| Crystal | Case | Functional | Remark | E_onset (O K-edge, σ = 0.25 Mb) [eV] | E_centroid (O K-edge XAS, 528–548 eV) [eV] | Location of the 1st of 3 maxima in the O K-edge absorption cross-section [eV] | Energy of the 2nd of 3 maxima in the oxygen K-edge X-ray absorption spectrum [eV] | Energy of the 3rd of 3 peaks in the O K-edge XAS spectrum [eV] |
|---|---|---|---|---|---|---|---|---|
| amorphous InGaZnO₄ | O atom (neighbours Ga at 1.86 Å (which has 5 O), Ga at 1.89 Å (5 O), In at 2.16 Å (5 O)), pristine, quenched model 6, 1 eV broadening, energies calibrated against the measured ZnO peak | r²SCAN with half a core hole | such values missed their lab check; a learned potential made the glass | 532.00 | 539.19 | 534.4 | 538.6 | 540.8 |